CaC2-II (C2/c), (010) surface, 8.2 Å film | PBE0@PBE | electron affinity: 2.35 eV
Ga1 In1 Se2 (#160), two-dimensional structure, 2 layers | DFT (PBEsol) (remark: doubtful) | electron affinity: 4.77 eV
1T-HfS2, two-dimensional structure, 3 layers | HSE06@PBE | electron affinity: 4.86 eV
cassiterite (SnO2), (100) surface, 14.5 Å film | r2SCAN meta-GGA | electron affinity: 6.34 eV; vs experimental value: SnO2 (P42/mnm): electron affinity = 4.8 eV
In1 O3 Sc1(100) (#12), 11.5 Å film | DFT-LDA | electron affinity: 4.35 eV
Cd1 Ge1 O3(11-20) (#167), 7.9 Å film | HSE06@PBE | electron affinity: 5.32 eV
Cd1 Hg1 S1 Te1(11-20) (#156), 6.5 Å film | PW91 | electron affinity: 3.99 eV
Ge2 N2 O1(010) (#36), 8.8 Å film | HSE06@PBE | electron affinity: 4.68 eV